formula; space group; system; functional; remark; result
hafnium dioxide; Pca2_1; aluminum substitutional on hafnium (AlHf), q = 0, S = 1/2, approximately C1 symmetry; r2SCAN on HSE06 geometries; "a lower, rearranged state exists; the electron may be partly the host's own"; "total spin population on the Al atoms -0.01 electrons; total spin population on the Hf atoms -0.02 electrons; total spin population on the O atoms 1.03 electrons"
amorphous InGaZnO_x (In/Ga/Zn molar ratio 10/1/1); -; "In atom (bonded to 6 O; 3.41 Å from the defect) at interstitial H (charge -1; as a hydroxyl; nearest metals Ga at 2.4 Å, In at 2.8 Å, In at 3.0 Å, In at 3.1 Å and In at 3.1 Å)"; r2SCAN; "not checked against measurements; a learned potential made the glass; metals trap two of the electrons, and in HSE06 such forms are almost never as stable as charge +1; includes a lasting rearrangement of the glass; without the cell's charged background, about 0.2 eV higher per unit of positive charge; with the core hole its sign may differ"; "initial-state In 1s core-level shift (CLS) from the mean In binding energy in the defect-free film -0.36 eV; initial-state ΔBE(In 1s) vs. the same atom without the defect 0.07 eV"
CpRh(C2H4)2/purge/O2/purge sequence for thermal Rh ALD on Rh(211); -; doses: 10 Pa for 2 s then 100 Pa for 10 s, with 5 s purges; a mean-field microkinetic model on r2SCAN+rVV10//rev-vdW-DF2 (worse than guessing on published processes); "this model missed its lab check; every site acts as a step edge in the model; the precursor already loosens a ligand as it lands; the model has no sink for the precursor's carbon, so any that stays limits growth; saturation is unsure, as dense layers rebuild the surface; the slab's lower magnetic state isn't used; no growth of Rh, with solid RhO2 favoured; that may be false, as this functional puts deposition too far uphill; not yet steady"; net Rh growth per cycle at 100 °C 0.00 atoms/nm²
B-doped layered hexagonal GaN (16.7% of cation sites, layers held flat); -; pinned to the wurtzite polymorph's (0001) surface mesh, biaxial in-plane strain of 0%, cation disorder from a single Ga40B8N48 SQS; r2SCAN+rVV10; the same calculation in HSE06 missed its lab check; theoretical band gap Eg (counting any defect levels) 2.4 eV
Li and Ta co-doped wurtzite GaN (8.33% and 8.33% of cation sites, respectively); -; zero pressure, one Ga40Li4Ta4N48 SQS; r2SCAN+rVV10; -; "CN_eff(Ga) 3.8; mean bond length at Ga sites 1.939 angstrom; CN_eff(Li) 3.7; mean bond length at Li sites 2.031 angstrom; CN_eff(Ta) 4.0; mean bond length at Ta sites 1.958 angstrom"
the gas-phase dissociative electron attachment e⁻ + W(C2H4)(CO)5 → W(CO)5⁻ + C2H4; -; -; PBE0-D3(BJ)//ωB97X-D3(BJ); not checked against measurements; 0 K thermochemical limit for the reaction -0.79 eV
β-Si3N4(0001) covered with NH2 (6.0 nm⁻²) and NH (6.0 nm⁻²); -; band of the rock of NH2 bonded to Si (2 modes per cell) at the reacting site before the step N-H* + SiMe3Cl → N-SiMe3* + HCl, 1.5 nm² supercell; r2SCAN+rVV10; such values missed their lab check in r2SCAN+rVV10; "intensity-weighted average harmonic wavenumber 875 cm⁻¹; harmonic frequency ω of the deuterated analog (D for H) 694 cm⁻¹"
amorphous Al2O3 with 7.2 OH per nm²; -; "reaction O-H* + MoCp2H2 → O-MoH2(C5H5)* + CpH (MoCp2H2 = bis(cyclopentadienyl)dihydridomolybdenum) at a full inhibitor layer of bis(dimethylamino)dimethylsilane (bound by SiMe2(NMe2)2 + H* → SiC4H12N* + C2H7N; 1.8 per nm²), less one molecule per cell,, 1.11 nm² cell, gas at 10 Pa"; transition-state theory on r2SCAN+rVV10; "not checked against measurements; one patch of a glass that a learned potential made; the slab has a lower form; with estimated vibrations"; "Arrhenius Ea of the reaction from the adsorbed state at 250 °C 1.87 eV; log10 of the forward prefactor in s⁻¹ at 250 °C, with the adsorbed state as the initial state 11.5; decadic logarithm of the rate coefficient in s⁻¹ for reaction out of the adsorbed state at 250 °C -6.5; log10 of the reverse rate constant in s⁻¹ at 250 °C 7.9; log10 γ (γ = reaction probability per collision) at 250 °C -13.9"
H/Si(110) at a coverage of one H on every top-layer Si atom; -; "etch step (*Si)(*SiH)SiH2 + H(g) → (*Si)SiH3 + *SiH• (H• breaking the Si-Si chain bond; once the site has reacted with 1 H2), 1.25 nm² supercell"; r2SCAN+rVV10; its k-points omit Γ, so the gap may be too wide; "energy of the highest occupied state of the initial slab, referenced to vacuum -5.32 eV; energy of the lowest unoccupied state of the initial slab, referenced to vacuum -3.25 eV"
PF3 neutral loss (W(PF3)2⁻ → W(PF3)⁻, gas phase); -; -; ωB97M-V//ωB97X-D3(BJ); "not checked against measurements; a ground state's spin is unsure"; energy of dissociation at 0 K 2.06 eV
W; Im-3m; coherent twin boundary on (112); r2SCAN; rough; dilatation normal to the fault plane 0.09 angstrom
Ga vacancy near the interface of Al2O3 on GaN(0001); -; interface 2: N-polar GaN(000-1) against Al2O3, site 4.2 Å into GaN with 4 N neighbours; HSE06; "one site in one model; this method missed its lab check"; "defect transition level above the valence band of GaN for charge 0 → -1, without lattice relaxation after the transition 1.94 eV; Franck-Condon relaxation energy in charge state -1 after the vertical transition from 0 0.51 eV; defect transition level above the valence band of GaN for charge -1 → 0, without lattice relaxation after the transition 0.89 eV; Franck-Condon relaxation energy in charge state 0 after the vertical transition from -1 0.54 eV; mass-weighted distortion ΔQ (0/-1) 2.7 amu^½ Å"
Dy2O3; Ia-3; B on O's site; DD-RSH-CAM; "a charge may not be stable; the host's gap may be too wide; 4f levels left out"; "(1+/2+) level relative to the valence band maximum 5.19 eV; (1+/2+) level's depth below the conduction band minimum 1.55 eV; (0/1+) level relative to the valence band maximum 5.25 eV; (0/1+) level's depth below the conduction band minimum 1.49 eV; (1−/0) level relative to the valence band maximum 5.34 eV; (1−/0) level's depth below the conduction band minimum 1.40 eV"
the reaction Ni(CH2CHCH2)(Cp)* → Ni(Cp)* + CH2CHCH2* on Ni/Si-terminated NiSi(111); -; -; r2SCAN+rVV10//rev-vdW-DF2; the same calculation in rev-vdW-DF2 missed its lab check; "forward activation barrier from the adsorbed reactant 0.49 eV; energy of the activated complex relative to the reactant in the gas phase -1.66 eV"
zircon-type hafnium orthosilicate; -; molybdenum substitutional on hafnium (MoHf), using elemental reference phases for the atomic chemical potentials; HSE06; "a hybrid suits this metal reservoir poorly; not checked against measurements"; energy of formation for net charge -4 with the electron chemical potential at the VBM 31.35 eV
carbon(100) surface; Fd-3m; outermost C atom of a relaxed 1×1 slab, thickness 19.6 Å, interlayer spacing 0.89 Å at the cleavage plane; r2SCAN; -; "outward relaxation relative to the bulk-terminated position -0.08 angstrom; in-plane shift Δr∥ from the bulk lattice site 0.00 angstrom; QTAIM atomic charge -0.05 e; nearest-neighbor C-C distance 1.474 angstrom; atomic moment μat 0.31 Bohr magnetons"
gallium-doped wurtzite Al0.67Sc0.33N (25% of cation sites); -; no applied stress, one SQS realization with cell contents Al20Sc16Ga12N48, uniformly poled (one domain); LDA; not checked against measurements; "piezoelectric coefficient e33 2.42 C/m²; piezoelectric coefficient e31 -0.73 C/m²; piezoelectric coefficient e15 -0.28 C/m²; effective thin-film piezoelectric coefficient e31,f -2.33 C/m²"
CH3CHNCH3 adsorbed on Al/Sc-terminated Al3Sc(111); -; -; rev-vdW-DF2; -; "shortest adsorbate-to-substrate C–Al bond distance 2.17 angstrom; shortest adsorbate-to-substrate C–Sc bond distance 2.43 angstrom; shortest adsorbate-to-substrate N–Al bond distance 1.95 angstrom; shortest adsorbate-to-substrate N–Sc bond distance 2.20 angstrom; r(C–C) within the adsorbate 1.53 angstrom; C–N bond distance in the adsorbate 1.47 angstrom"
C2H5 adsorbate on Cu(111); -; -; rev-vdW-DF2; this method missed its lab check; ΔE_form (ref. CH4(g) and H2(g)) 1.63 eV
the reaction CH3CH(CH3)CH(CH3)CH3* → CH3CH(CH3)C(CH3)CH3* + H* on Ru/Si-terminated CsCl-type RuSi(110); -; -; r2SCAN+rVV10//rev-vdW-DF2; not checked against measurements; reaction energy E_rxn, non-interacting separate adsorbates 0.74 eV
O vacancy with 2 added H atoms near the amorphous Al2O3/bixbyite In2O3(001) interface; -; in bixbyite In2O3, 0.0 Å from interface 1; HSE06; "one site in one model; the passivant doesn't stay bonded at the defect; a nearby site is lower; a lower state of another sort isn't counted; its depth differs with its charge; not checked against measurements"; "binding energy (positive if bound) relative to 2 separate atoms of interstitial H 7.3 Å into the bixbyite In2O3 (Fermi level at the VBM of bixbyite In2O3) -1.35 eV; binding energy (positive if bound) relative to 2 separate atoms of interstitial H 7.3 Å into the bixbyite In2O3 (Fermi level at mid-gap of bixbyite In2O3) -1.35 eV"
β-Ga2O3; C2/m; Mo on Ga's site, in its lowest form at each charge; HSE06; "its two charges lie on unlike sites or axes; not checked against measurements"; "(2+/3+) level relative to the valence band maximum 1.36 eV; shift per unit pressure of the (+3/+2) defect level measured from the valence band edge, ET − EV -26 meV/GPa; pressure dependence of the (+3/+2) level depth below EC, d(EC − ET)/dP 72 meV/GPa"
zinc-blende SiGe; -; Mg_i diffusion, an ordered alloy, path: the lowest for long-range travel, charge +2; PBEsol; not checked against measurements; "migration energy 0.89 eV; migration volume (positive if pressure raises the barrier) 4.9 Å³; slope of migration energy vs. tensile biaxial strain in the (001) plane -31 meV/%; min. dE_m/dε over orientations (uniaxial stress ∥ [110], tensile ε > 0) -35 meV/%; (∂Em/∂ε)_max over orientations, uniaxial stress along [110], tension positive 6 meV/%"
gas-phase dissociation PGMEA → CH3OCH2CHCH3 + OAc; -; parent molecule: 1-methoxy-2-propyl acetate; r2SCAN-D4//ωB97X-D3(BJ); not checked against measurements; BDE(0 K) 3.27 eV